{"compound": "SnCa2O4", "space_group": "Pbam", "system": "free carriers (electrons)", "method": "PBEsol on HSE06 bands", "drift mobility at 300 K [cm²/(V s)]": 130, "weighted mobility at 300 K [cm²/(V s)]": 32, "diffusion coefficient at 300 K [cm²/s]": 3.4, "momentum relaxation time at 300 K [fs]": 30, "acoustic branches share of resistance to nearest 5 percent": 0.00, "conductivity mass at 300 K [m_e]": 0.39}
{"compound": "GaAl3N4", "space_group": "Cm", "system": "holes", "method": "PBEsol on HSE06 bands+SOC", "drift mobility at 300 K [cm²/(V s)]": 65, "weighted mobility at 300 K [cm²/(V s)]": 160, "diffusion coefficient at 300 K [cm²/s]": 1.7, "momentum relaxation time at 300 K [fs]": 45, "acoustic branches share of resistance to nearest 5 percent": 40, "conductivity mass at 300 K [m_e]": 1.2}
{"compound": "2H-SnS2", "space_group": "P-3m1", "system": "electrons", "method": "PBEsol on HSE06 bands", "remark": "The power factor isn't converged with the carriers' mesh of wavevectors", "drift mobility at 300 K (a) [cm²/(V s)]": 67, "drift mobility at 300 K (c) [cm²/(V s)]": 32}
{"compound": "tetragonal InAgS2", "system": "free carriers (electrons)", "method": "PBEsol on HSE06 bands", "drift mobility at 300 K [cm²/(V s)]": 670, "weighted mobility at 300 K [cm²/(V s)]": 45, "diffusion coefficient at 300 K [cm²/s]": 17, "momentum relaxation time at 300 K [fs]": 67, "acoustic branches share of resistance to nearest 5 percent": 5, "conductivity mass at 300 K [m_e]": 0.18}
{"compound": "wurtzite CdS", "system": "free carriers (electrons)", "method": "PBEsol on HSE06 bands", "drift mobility at 300 K [cm²/(V s)]": 420, "weighted mobility at 300 K [cm²/(V s)]": 30, "diffusion coefficient at 300 K [cm²/s]": 11, "momentum relaxation time at 300 K [fs]": 44, "acoustic branches share of resistance to nearest 5 percent": 5, "conductivity mass at 300 K [m_e]": 0.18}
{"compound": "SO3", "space_group": "P21/c", "system": "p-type transport", "method": "PBEsol on HSE06 bands", "remark": "At their thermal speed the carriers would travel less than 0.5 nm between collisions, so transport in bands, which the calculation assumes, doesn't hold", "drift mobility at 300 K [cm²/(V s)]": 2.5, "weighted mobility at 300 K [cm²/(V s)]": 25, "diffusion coefficient at 300 K [cm²/s]": 0.065, "momentum relaxation time at 300 K [fs]": 6.8, "acoustic branches share of resistance to nearest 5 percent": 10, "conductivity mass at 300 K [m_e]": 4.7}
{"compound": "ZnMgSe2", "space_group": "P-4m2", "system": "p-type transport", "method": "PBEsol on HSE06 bands+SOC", "drift mobility at 300 K (a) [cm²/(V s)]": 35, "drift mobility at 300 K (c) [cm²/(V s)]": 33}
{"compound": "Zr3GeO8", "space_group": "I-42m", "system": "free carriers (electrons)", "method": "PBEsol on HSE06 bands+SOC", "remark": "Along at least one direction, the mobility isn't converged; The power factor isn't converged with the carriers' mesh of wavevectors", "drift mobility at 300 K (a) [cm²/(V s)]": 17, "drift mobility at 300 K (c) [cm²/(V s)]": 6.8}
{"compound": "GaInN2", "space_group": "Pmc21", "system": "free carriers (electrons)", "method": "PBEsol on HSE06 bands", "drift mobility at 300 K (a) [cm²/(V s)]": 2900, "drift mobility at 300 K (b) [cm²/(V s)]": 2700, "drift mobility at 300 K (c) [cm²/(V s)]": 2200}
{"compound": "CuAu-ordered Ga2AsP", "system": "p-type transport", "method": "PBEsol on HSE06 bands+SOC", "drift mobility at 300 K [cm²/(V s)]": 370, "weighted mobility at 300 K [cm²/(V s)]": 130, "diffusion coefficient at 300 K [cm²/s]": 9.6, "momentum relaxation time at 300 K [fs]": 94, "acoustic branches share of resistance to nearest 5 percent": 20, "conductivity mass at 300 K [m_e]": 0.44}
{"compound": "InAl3P4", "space_group": "P-43m", "system": "electrons", "method": "PBEsol on HSE06 bands+SOC", "drift mobility at 300 K [cm²/(V s)]": 280, "weighted mobility at 300 K [cm²/(V s)]": 220, "diffusion coefficient at 300 K [cm²/s]": 7.2, "momentum relaxation time at 300 K [fs]": 71, "acoustic branches share of resistance to nearest 5 percent": 15, "conductivity mass at 300 K [m_e]": 0.44}
{"compound": "sapphire (Al2O3)", "system": "free carriers (electrons)", "method": "PBEsol on HSE06 bands", "drift mobility at 300 K (a) [cm²/(V s)]": 390, "drift mobility at 300 K (c) [cm²/(V s)]": 340}